compound, space group, system, experiment, theory, remark, conduction band minimum below the vacuum level [eV]
zinc(II) oxide (ZnO), F-43m, "(110) slab, film thickness 11.3 Å", "ZnO (wurtzite, P63mc): electron affinity = 4.35 eV", HSE06@PBE, -, 4.69
rock-salt lead sulphide(110) surface, -, film thickness 4.2 Å, PbS (Fm-3m): electron affinity = 4.6 eV (300 K), HSE, -, 2.85
zinc-blende GaP, F-43m, "(110) surface, 7.8 Å film", "electron affinity = 3.45 eV (single crystal, (110) face, cleaved surface, approximate preliminary value, photoemission)", GGA-PBEsol, -, 4.18
titania (TiO2), -, "(100) slab, around 9 Å in thickness", -, r2SCAN+rVV10, -, 5.30
YScInN3(11-20) surface, P3m1, film thickness 10.0 Å, -, GGA-PBE, -, 2.39
SnPtS2Se2, Pm, "ultrathin sheet, 1L", -, r2SCAN+rVV10, doubtful, 4.65
GaAlP2(010) surface, Pmc2_1, film thickness 6.7 Å, -, PBE+D3, -, 3.84
H2Cd2O2BrCl(11-20) surface, P3m1, film thickness 7.4 Å, -, GGA-PBEsol, -, 4.26
Ge2N2O(010) surface, Cmc2_1, film thickness 11.6 Å, -, PBE0@PBE, -, 3.90
boron nitride (BN), P-6m2, "ultrathin sheet, 5-layer slab", "BN (cubic, F-43m): electron affinity = -0.3 eV", r²SCAN, -, 1.07
indium gallium zinc oxide (InGaZnO4), R3m, "(11-20) slab, film thickness 6.6 Å", -, DFT-LDA, -, 4.96
Zn4SSeTe2, Cm, "(010) surface, 10.4 Å film", -, r²SCAN, -, 3.52
WMoSe4, Pmma, "sheet, 2 layers", -, optB86b-vdW, -, 4.07
InAl2BSb4, R3m, "(11-20) surface, 8.4 Å film", -, GGA-PBE, -, 4.03
Pb2SSe, R-3m, "(10-10) surface, 6.1 Å film", -, GGA-PBE, -, 4.11
zinc germanium dinitride (ZnGeN2), P2_1/c, "(010) slab, film thickness 12.7 Å", -, DFT-LDA, -, 4.55
GaBSb2, R3m, "(11-20) surface, 6.0 Å film", -, r²SCAN, -, 4.08
indium pyrosilicate (In2Si2O7), C2/m, "(110) slab, film thickness 15.6 Å", -, GGA-PBE, -, 4.86
WMoO6, Pm, "ultrathin sheet, 1L", -, HSE06@PBE, doubtful, 6.56
Sn2SSe3, Cm, "ultrathin sheet, 1L", -, HSE06@PBE, doubtful, 4.98
SnSb2Te4, R-3m, "ultrathin sheet, 2-layer slab", -, r2SCAN+rVV10, -, 4.28
SnGeBi4Te8, C2/m, "ultrathin sheet, 1L", -, rVV10, -, 4.50
BiSbSTe2, R3m, "ultrathin sheet, 3-layer slab", -, optB86b-vdW, doubtful, 4.20
hexagonal diamond Si, P63/mmc, "(11-20) surface, 9.6 Å film, hydrogen-capped", -, GGA-PBE, -, 3.43
SnGeO4, -, "(100) slab, ~10 Å slab cut parallel to the {110} planes of the tetragonal parent structure", -, revTPSS, -, 7.00
Zn2SSe, R3m, "(11-20) surface, 3.9 Å film", -, GGA-PBEsol, -, 3.29
aluminium oxide (Al2O3), R-3, "(11-20) slab, film thickness 7.2 Å", Al2O3 (phase not stated): electron affinity = 1.92 eV, GGA-PBEsol, -, 3.72
MgCd2ZnS4, P3m1, "(11-20) surface, 6.0 Å film", -, revPBE+D3(BJ), -, 3.51
CaCd2P2(11-20) surface, P-3m1, film thickness 8.6 Å, -, GGA-PBE, -, 3.64
Ge2BiSbTe5, Cm, "(010) surface, 6.1 Å film", -, GGA-PBE, -, 3.80
Ga2Al3NP4(010) surface, Cm, film thickness 7.4 Å, -, HSE06@PBE, -, 3.79
TiSn3S7Se, -, "neutral Sn vacancy (next to 5 S and 1 Se) in a sheet, 36-atom cell", -, GGA-PBE, doubtful, 5.50